Simulation summary

low quartz (SiO2), iron substitutional on silicon (FeSi), charge +1, spin 3/2, about C2 symmetry, nucleus: O with 1 Si at 1.66 Å and 1 Fe at 1.69 Å, 1.69 Å from the atom with the most spin, mean of 2 alike by HSE06 -> smallest-magnitude principal value of the ¹⁷O hyperfine tensor -14.6 MHz, principal component of A(¹⁷O) with the second-largest magnitude -29.0 MHz, largest-magnitude principal value of the ¹⁷O hyperfine tensor -40.4 MHz, core-polarisation term of the isotropic ¹⁷O HFCC 5.64 MHz
m-HfO2, ruthenium substitutional on hafnium (RuHf), charge +2, spin 1, about C1 symmetry, nucleus: O with 1 Ru at 1.98 Å and 2 Hf at 2.11 Å, 1.98 Å from the atom with the most spin by HSE06 -> smallest-magnitude principal value of the ¹⁷O hyperfine tensor 1.68 MHz, principal component of A(¹⁷O) with the second-largest magnitude -2.02 MHz, largest-magnitude principal value of the ¹⁷O hyperfine tensor -13.5 MHz, core-polarisation term of the isotropic ¹⁷O HFCC 2.38 MHz